DFT results

At the r2SCAN meta-GGA level, RbNaMgCdBi2 (Pmm2, No. 25) shows a volume of 34 Å³/atom.
According to DFT-LDA, MgCd5Se3Te3 (Pm, No. 6) (remark: doubtful: it includes the strain energy of another functional's geometry) has a formation energy of -0.5 eV/atom.
According to HSE12s, Ta7Cr (I4/mmm) has a computed band gap of 0.0 eV.
At the PET-OMat-S (machine-learned potential) level, TiZr2CrN4 (titanium zirconium chromium nitride) (R3m, No. 160) shows a shear modulus (Hill average) of 142.0 GPa, a Young's modulus (Hill average) of 353.4 GPa, an elastic constant C11 of 426.8 GPa, an elastic constant C12 of 133.6 GPa, an elastic constant C13 of 149.4 GPa and an elastic constant C33 of 357.1 GPa.